Calculated properties

Formula & Space group & Case & Functional & Remark & Result \\
\hline
sapphire (aluminium oxide) & - & vanadium-on-Al substitution, charge 0, spin 1, about C3 symmetry, nucleus: O with 3 Al at 1.84 to 1.97 Å and 1 V at 1.95 Å, 1.95 Å from the atom with the most spin, mean of 3 alike & HSE06 hybrid DFT & - & isotropic ¹⁷O hyperfine coupling a 3.34 MHz; axial ¹⁷O hyperfine coupling b (A∥ = a + 2b) -1.29 MHz; quadrupole coupling eQVzz/h of ¹⁷O 2.03 MHz; field-gradient asymmetry η 0.68; net spin on the atom (in its Voronoi cell) 0.031 electrons; net s spin on the atom (in its PAW sphere) -0.001 electrons \\
monoclinic hafnium dioxide & - & complex formed by a C-on-O substitution and a Ca-on-Hf substitution ($\mathrm{C_{O}}$–$\mathrm{Ca_{Hf}}$), charge 0, spin 1, on the O site with 3 Hf at a mean 2.08 Å, about C1 symmetry, nucleus: O with 3 Hf at 2.13 to 2.19 Å and 1 Ca at 2.36 Å, 2.79 Å from the atom with the most spin & r2SCAN on HSE06 geometries & in a test radical the isotropic part was over 25% off the all-electron value & isotropic ¹⁷O hyperfine coupling a -7.82 MHz; axial ¹⁷O hyperfine coupling b (A∥ = a + 2b) -2.14 MHz \\
monoclinic zirconium oxide & P2$_1$/c, no. 14 & complex formed by an Al-on-Zr substitution and a C-on-O substitution ($\mathrm{Al_{Zr}}$–$\mathrm{C_{O}}$), charge 0, spin 1/2, on the O site with 3 Zr at a mean 2.09 Å, about C1 symmetry, nucleus: O with 4 Zr at 2.12 to 2.37 Å, 2.84 Å from the atom with the most spin & HSE06 hybrid DFT & this charge is never the stable one & isotropic ¹⁷O hyperfine coupling a -9.48 MHz; axial ¹⁷O hyperfine coupling b (A∥ = a + 2b) -2.53 MHz; quadrupole coupling eQVzz/h of ¹⁷O -1.06 MHz; field-gradient asymmetry η 0.33; net spin on the atom (in its Voronoi cell) 0.019 electrons; net s spin on the atom (in its PAW sphere) 0.001 electrons \\